Computed values

[DFT-r2SCAN] Nb₃S₄ in No. 176: highest mode slope = 3.1 cm-1/GPa, highest mode Gruneisen parameter = 0.69, least Gruneisen parameter of modes from 50 cm-1 = 0.52, bulk modulus = 91 GPa